Relaxed structures from a DFT study of the reaction SiH3N(CH3)2* → N(CH3)2* + SiH3* on Si-terminated MnP-type RhSi(011) (axes b < a < c) precovered with 3.8 N(CH3)2 per nm²

They can include metastable forms and reference structures, such as a clean host or a free molecule. Learned potentials proposed many of the starting structures, and made any amorphous part.

A slab (C12H36N6Rh48Si48), relaxed in rev-vdW-DF2 with the first 48 atoms held:
150
Lattice="13.2151 0 0 -5.5688 11.9845 0 0 0 25" pbc="T T F"
Si 12.645 1.027 6
Si 5.431 1.414 6
Si 7.949 4.023 6
Si 0.735 4.41 6
Si 3.253 7.019 6
Si 9.255 7.406 6
Si -1.443 10.016 6
Si 4.559 10.403 6
Rh 10.353 0.718 6.726
Rh 1.421 2.201 6.726
Rh 5.657 3.714 6.726
Rh 9.94 5.197 6.726
Rh 0.961 6.71 6.726
Rh 5.244 8.194 6.726
Rh -3.735 9.707 6.726
Rh 0.548 11.19 6.726
Rh 3.475 0.243 6.992
Rh 7.711 1.756 6.992
Rh -1.221 3.239 6.992
Rh 3.015 4.752 6.992
Rh 7.298 6.235 6.992
Rh -1.681 7.748 6.992
Rh 2.602 9.231 6.992
Rh 6.838 10.744 6.992
Si 3.701 2.543 7.718
Si 9.702 2.93 7.718
Si -0.995 5.539 7.718
Si 5.006 5.926 7.718
Si 7.524 8.535 7.718
Si 0.31 8.922 7.718
Si 2.828 11.531 7.718
Si -4.386 11.918 7.718
Si 0.161 2.173 8.795
Si 6.162 2.559 8.795
Si 8.68 5.169 8.795
Si 1.466 5.556 8.795
Si 3.984 8.165 8.795
Si -3.23 8.552 8.795
Si -0.712 11.161 8.795
Si 5.289 11.548 8.795
Rh 6.848 0.35 9.521
Rh 11.084 1.863 9.521
Rh 2.152 3.346 9.521
Rh 6.388 4.859 9.521
Rh -2.544 6.343 9.521
Rh 1.692 7.856 9.521
Rh 5.975 9.339 9.521
Rh -3.004 10.852 9.521
Rh 4.236 1.392 9.714
Rh 8.438 2.933 9.715
Rh -0.463 4.391 9.729
Rh 3.738 5.929 9.709
Rh 8.054 7.385 9.709
Rh -0.959 8.925 9.723
Rh 3.362 10.377 9.712
Rh 7.564 11.916 9.71
Si 9.113 0.707 10.448
Si 1.946 1.075 10.476
Si 4.419 3.718 10.463
Si 10.451 4.075 10.475
Si -0.264 6.719 10.474
Si 5.759 7.074 10.471
Si 8.245 9.704 10.469
Si 1.076 10.059 10.468
Si 5.644 0.416 11.717
Si 11.694 0.769 11.671
Si 0.969 3.411 11.717
Si 6.957 3.825 11.718
Si 9.432 6.448 11.666
Si 2.256 6.81 11.721
Si 4.779 9.401 11.72
Si -2.446 9.809 11.724
Rh 3.306 0.168 12.211
Rh 7.699 1.591 12.174
Rh -1.387 3.14 12.239
Rh 3.023 4.575 12.188
Rh 7.123 6.17 12.199
Rh -1.672 7.57 12.224
Rh 2.435 9.153 12.21
Rh 6.837 10.549 12.191
Rh 0.701 1.133 12.431
Rh 4.996 2.603 12.41
Rh 0.317 5.604 12.436
Rh 4.511 7.126 12.427
Rh 8.819 8.608 12.431
Rh -0.168 10.135 12.425
Rh 4.111 11.597 12.44
Rh 9.233 4.165 12.496
Si 9.902 1.922 13.012
Si -1.968 5.341 13.017
Si 2.719 2.32 13.285
Si 5.208 4.928 13.275
Si 0.529 7.961 13.3
Si 6.536 8.297 13.293
Si -4.199 10.925 13.3
Si 1.844 11.277 13.295
H 0.608 3.446 14.866
H 7.155 3.622 14.928
H -2.285 9.581 14.938
H 4.632 9.696 14.882
N 2.503 2.542 15.002
N 5.407 4.787 15.003
N 0.665 7.849 15.037
N 6.317 8.448 15.021
H 2.66 8.5 15.026
N -3.993 10.805 15.03
H -0.424 11.315 14.954
N 1.657 11.572 15.002
H 9.237 0.133 15.295
H 4.452 1.85 15.348
H -1.289 7.126 15.335
H -0.043 0.122 15.367
H 3.56 5.707 15.354
H 8.019 7.272 15.403
C 1.38 3.224 15.617
C 6.578 4.224 15.647
C 5.367 9.361 15.628
C 1.896 8.155 15.738
C -2.906 10.102 15.682
C 0.391 11.412 15.686
C 3.56 2.158 15.915
C 4.524 5.549 15.865
C -0.369 7.32 15.905
C 7.318 7.935 15.936
C -4.807 11.603 15.926
C 2.742 11.974 15.873
H 5.864 10.259 16.043
H 1.697 4.178 16.082
H 7.25 5.001 16.058
H 4.936 6.543 16.119
H -2.263 10.802 16.249
H 5.757 0.308 16.323
H 2.282 7.259 16.26
H 0.377 10.518 16.341
H 1.364 0.392 16.436
H 8.072 0.939 16.392
H 0.917 2.603 16.408
H -0.048 6.376 16.388
H 7.902 8.754 16.395
H -3.284 9.348 16.399
H 6.277 3.563 16.483
H 1.743 8.941 16.503
H 4.823 8.866 16.456
H 3.257 1.313 16.566
H 3.847 2.997 16.571
H 2.941 11.207 16.647
H -0.608 8.043 16.709
H 7.946 10.974 16.711
H 4.333 5.006 16.808
H 6.849 7.36 16.757
